Calculated properties

Task: estimate the r²SCAN+rVV10 result for an I atom (in HfI3; bonded to Hf) of the adsorbed product of the step O-H* + HfI4 → O-HfI3* + HI on hydroxyl-covered monoclinic HfO2(-111) with OH densities of 2.3 nm⁻² (terminal) and 2.3 nm⁻² (bridging) (0.76 nm⁻² coverage) (remark: the product may have lower forms).
Answer: interatomic distance between bonded I and Hf atoms 2.73 Å and height relative to the topmost heavy atom of the surface before adsorption 3.0 Å

Q: What does DFT-PBEsol give for a rutile TiO2/ZrO2 (001) superlattice (2/2 cation-plane sequence, zero-stress I-4 structure, ideal rutile axis convention, a ≤ b) (remark: the same calculation in PBEsol on the r2SCAN+rVV10 structure missed its lab check)?
A: The optical dielectric constant along the a axis is 5.86, the high-frequency relative permittivity ε_∞ in the b direction is 5.86 and the optical-frequency dielectric constant for E ∥ c is 6.73.

Q: What does DFT-r2SCAN give for F at an interstitial site in amorphous In-Ga-Zn oxide (In:Ga:Zn = 4:2:3 at. ratio) (fluoride site at q = -1, bond lengths F–In 2.25 and 2.28 Å, F–Zn 2.29 Å, E_F at the CBM, relative to ½F2) (remark: a learned potential made the glass; not checked against measurements; one site in one model)?
A: The formation energy in charge state -1 is -3.15 eV.

Q: What does PBEsol with spin–orbit coupling + Landauer transport give for the bcc W(110) / 7 atomic planes of Ti-terminated rock-salt TiN(111) / bcc W(110) junction (listed from the bottom up, matched at 10:9:10 surface cells, strained by up to 1.3%, close-packed rows parallel) (remark: the same calculation in r2SCAN missed its lab check on sharp joins of pure metals; an idealized interface)?
A: The specific resistance (resistance × area) is 3.42 fΩ m², the average probability of electron reflection is 72.0 % and the ballistic Landauer conductance per unit area is 0.2102 ×10¹⁵ S/m².

Task: estimate the ωB97M-V//ωB97X-D3(BJ) result for the gas-phase reaction MoO2Br2 + Si(OH)2(OSiH3)2 → MoO2(OSi(OH)(OSiH3)2)Br + HBr (second reactant: a molecular model of a geminal silanol; surface modeled: silica) (remark: not checked against measurements; another of the model's groups binds in the highest saddle, which may lie too low).
Answer: enthalpy of the singlet transition state relative to the separated reactants at 298 K 30.3 kJ mol⁻¹

Q: What does DFT-r2SCAN give for La-doped wurtzite AlN with La on 16.7% of cation sites ((0001) epitaxial film, -3% biaxial strain, alloy modeled by one Al40La8N48 SQS, polarization reversal of 48 formula units along the lowest path found without constraints) (remark: not checked against measurements)?
A: The energy barrier for polarization reversal is 49.2 meV per formula unit.

Q: What does optB88-vdW//rev-vdW-DF2 give for the reaction (Cp)* → cyclo[CCHCHCHCH]* + H* on Co/Si-terminated CoSi(100) (remark: not checked against measurements)?
A: The reaction energy at infinite separation of the adsorbed species is 0.40 eV.

Q: What does HSE06 on r²SCAN geometries give for an O atom (bonded to 1 In and 2 Ga; 3.18 Å from the defect) at an O vacancy (charge +2; the missing O was bonded to 1 In, 1 Ga and 1 Zn; nearest metals Zn at 2.0 Å, In at 2.3 Å, Ga at 2.5 Å, Zn at 3.1 Å and In at 3.3 Å) in a-InGaZnO4 (cooling rate 270 K/ps) (remark: such values missed their lab check; a learned potential made the glass)?
A: The ¹⁷O quadrupole coupling constant (C_Q) is 4.34 MHz.